First-principles data

Formula, Space group, Case, Functional, Remark, Result
ZrAl₅C₆, No. 12, +4.5% [010]/[001] shear strain, r²SCAN, -, average nearest-neighbor distance 2.121 Å; min. C–1NN distance 2.083 Å; longest C bond length in the first coordination shell 2.249 Å
Ba₂TiO₄, No. 139, constrained to the Ba₂HfO₄ lattice, PBE, -, average nearest-neighbor distance 2.255 Å; average Ti-site bond length (6 nearest neighbors) 2.055 Å
ordered Na₀.₅Li₀.₅NbO₃, No. 146, "uniaxial strain ∥ [0001]: +3%, transverse dimensions constant", PBE, -, average nearest-neighbor distance 1.955 Å; min. O–1NN distance 1.879 Å; longest O bond length in the first coordination shell 1.881 Å
TiMoS₃Se, No. 156, constrained to the WMoS₃Se lattice, PBE+D3(BJ), -, average nearest-neighbor distance 2.416 Å; average Ti-site bond length (6 nearest neighbors) 2.396 Å
LaLuTi2O6, I-42m, on the lattice of LaLuAl2O6, r²SCAN, -, average nearest-neighbor distance 1.990 Å; average Ti-site bond length (6 nearest neighbors) 1.914 Å
ordered GaSe₀.₇₅S₀.₂₅, No. 187, -, PBE+D3(BJ), -, average nearest-neighbor distance 2.435 Å; lattice constant a 3.727 Å; average Ga-site bond length (4 nearest neighbors) 2.443 Å
ScB₂As₃, No. 164, constrained to the AlB₂As₃ lattice, PBE+D3(BJ), -, average nearest-neighbor distance 2.214 Å; average distance from the Sc site to its first coordination shell 2.663 Å
ordered Ga₀.₅Al₀.₅N, No. 160, +6.75% [11-20]/[1-100] shear strain, PBEsol, -, average nearest-neighbor distance 1.895 Å; min. N–1NN distance 1.888 Å; longest N bond length in the first coordination shell 1.956 Å
ScZnAlO₄, No. 160, "biaxially strained by +2% in the (0001) plane, cell otherwise fixed", PBEsol, -, average nearest-neighbor distance 1.944 Å; min. O–1NN distance 1.876 Å; longest O bond length in the first coordination shell 2.154 Å
SrHfCu₈Ge₂, No. 65, "biaxially strained by -2.4% in the (010) plane, cell otherwise fixed", PBEsol, -, average nearest-neighbor distance 2.491 Å; min. Sr–1NN distance 2.822 Å; longest Sr bond length in the first coordination shell 2.860 Å
GeSc₂Te₄, -, "two-dimensional crystal, +0.8% uniaxial strain along the shortest lattice vector", PBEsol, -, average nearest-neighbor distance 2.861 Å; z_max − z_min of the atomic positions 10.25 Å; min. Te–1NN distance 2.810 Å; longest Te bond length in the first coordination shell 3.040 Å; transverse in-plane strain ε_trans -0.177 %
InSbTe3, Cc, on the lattice of BiSbTe3, PBE, -, average nearest-neighbor distance 2.830 Å; average In-site bond length (6 nearest neighbors) 3.300 Å
Sn6GeSi9, R3m, "-1.5% uniaxial strain along [11-20], other dimensions held", PBE, -, average nearest-neighbor distance 2.468 Å; min. Si–1NN distance 2.356 Å; longest Si bond length in the first coordination shell 2.579 Å
BiSbSe₃, -, two-dimensional crystal, r²SCAN, -, average nearest-neighbor distance 2.783 Å; z_max − z_min of the atomic positions 6.983 Å; lattice constant a 4.089 Å; b 7.156 Å; average distance from the Se site to its first coordination shell 2.949 Å
SnPtS₂Se₂, -, "two-dimensional crystal, both in-plane lattice constants changed by +2.4%", PBE, -, average nearest-neighbor distance 2.508 Å; z_max − z_min of the atomic positions 2.840 Å; min. Se–1NN distance 2.527 Å; longest Se bond length in the first coordination shell 2.741 Å
MnBr₂, -, "two-dimensional crystal, both in-plane lattice constants changed by +1%", PBE, -, average nearest-neighbor distance 2.713 Å; z_max − z_min of the atomic positions 2.984 Å; min. Br–1NN distance 2.713 Å; longest Br bond length in the first coordination shell 2.713 Å
Ge₈SiC, No. 44, +3.38% [100]/[010] shear strain, PBE, -, average nearest-neighbor distance 2.360 Å; min. C–1NN distance 2.205 Å; longest C bond length in the first coordination shell 2.205 Å
Hg₃SeTe₂, No. 156, constrained to the Cd₃SeTe₂ lattice, PBE, -, average nearest-neighbor distance 2.776 Å; average Hg-site bond length (4 nearest neighbors) 2.808 Å
W₂MoO₉, No. 164, "biaxially strained by +1.5% in the (0001) plane, cell otherwise fixed", PBEsol, -, average nearest-neighbor distance 1.915 Å; min. Mo–1NN distance 1.913 Å; longest Mo bond length in the first coordination shell 1.913 Å
TaN, No. 187, constrained to the MoN lattice, PBE, -, average nearest-neighbor distance 2.188 Å; average Ta-site bond length (6 nearest neighbors) 2.188 Å
WMoS4, -, sheet, PBEsol, -, average nearest-neighbor distance 2.393 Å; z_max − z_min of the atomic positions 3.124 Å; lattice constant a 3.144 Å; b 5.446 Å; average S-site bond length (3 nearest neighbors) 2.395 Å
Hg4Zn2Se3Te3, Pm, "+3% biaxial strain in the (100) plane, other dimensions held", PBEsol, -, average nearest-neighbor distance 2.655 Å; min. Zn–1NN distance 2.504 Å; longest Zn bond length in the first coordination shell 2.729 Å
FeGa₂Te₄, No. 111, "biaxially strained by +3% in the (001) plane, cell otherwise fixed", PBEsol, not the ground state, average nearest-neighbor distance 2.611 Å; min. Fe–1NN distance 2.583 Å; longest Fe bond length in the first coordination shell 2.583 Å
ordered Ba₀.₅Sr₀.₅ZrO₃, No. 225, constrained to the BaSrTi₂O₆ lattice, PBEsol, -, average nearest-neighbor distance 2.129 Å; average Zr-site bond length (6 nearest neighbors) 1.966 Å
Fe₅Co₂Ni₃, No. 123, +3.38% [001]/[110] shear strain, PBEsol, -, average nearest-neighbor distance 2.435 Å; min. Co–1NN distance 2.423 Å; longest Co bond length in the first coordination shell 2.541 Å
Fe₉PtPd₂, No. 65, +3.6% [100]/[010] shear strain, PBEsol, -, average nearest-neighbor distance 2.573 Å; min. Pt–1NN distance 2.581 Å; longest Pt bond length in the first coordination shell 2.627 Å
Nb₂WMo₂, No. 139, "uniaxial strain ∥ [100]: -4.5%, transverse dimensions constant", PBE, -, average nearest-neighbor distance 2.729 Å; min. Nb–1NN distance 2.741 Å; longest Nb bond length in the first coordination shell 3.333 Å
TaTiS₂Se₂, No. 12, "biaxially strained by +1.5% in the (100) plane, cell otherwise fixed", PBE+D3(BJ), -, average nearest-neighbor distance 2.489 Å; min. Ta–1NN distance 2.473 Å; longest Ta bond length in the first coordination shell 2.583 Å
KAuH₂O₂, No. 6, constrained to the KAgH₂O₂ lattice, PBEsol, -, average nearest-neighbor distance 1.445 Å; average Au-site bond length (9 nearest neighbors) 2.482 Å
Ga₆SSe₂Te₆, -, two-dimensional crystal, PBE, -, average nearest-neighbor distance 2.663 Å; z_max − z_min of the atomic positions 6.669 Å; lattice constant a 6.726 Å; average Ga-site bond length (6 nearest neighbors) 2.804 Å
Ba₃FeN₃, No. 176, "biaxially strained by -4.5% in the (0001) plane, cell otherwise fixed", PBEsol, -, average nearest-neighbor distance 2.149 Å; min. Fe–1NN distance 1.705 Å; longest Fe bond length in the first coordination shell 1.705 Å
SrI₂, No. 62, "uniaxial strain ∥ [100]: +1.5%, transverse dimensions constant", PBE, -, average nearest-neighbor distance 3.357 Å; min. Sr–1NN distance 3.332 Å; longest Sr bond length in the first coordination shell 3.568 Å